Calculated properties

| compound | case | theory | result |
|---|---|---|---|
| gaseous CuF(NH2) | name: amidofluorocopper | ωB97M-V//ωB97X-D3(BJ) | contribution of copper 3d atomic orbitals to the molecular orbital holding the excess electron in the relaxed anion 50 %; contribution of nitrogen 2p atomic orbitals to the molecular orbital holding the excess electron in the relaxed anion 35 %; contribution of copper 4s atomic orbitals to the molecular orbital holding the excess electron in the relaxed anion 8 %; RMS orbital radius of the additional electron in the relaxed negative ion 1.4 angstrom |
| gaseous CuFCl | name: chlorofluorocopper | ωB97M-V//ωB97X-D3(BJ) | contribution of copper 3d atomic orbitals to the molecular orbital holding the excess electron in the relaxed anion 69 %; contribution of copper 4s atomic orbitals to the molecular orbital holding the excess electron in the relaxed anion 20 %; contribution of fluorine 2p atomic orbitals to the molecular orbital holding the excess electron in the relaxed anion 5 %; RMS orbital radius of the additional electron in the relaxed negative ion 1.1 angstrom |
| gaseous Cu(NH2)2 | name: diamidocopper | ωB97M-V//ωB97X-D3(BJ) | contribution of copper 3d atomic orbitals to the molecular orbital holding the excess electron in the relaxed anion 52 %; contribution of nitrogen 2p atomic orbitals to the molecular orbital holding the excess electron in the relaxed anion 29 %; contribution of copper 4s atomic orbitals to the molecular orbital holding the excess electron in the relaxed anion 16 %; RMS orbital radius of the additional electron in the relaxed negative ion 1.5 angstrom |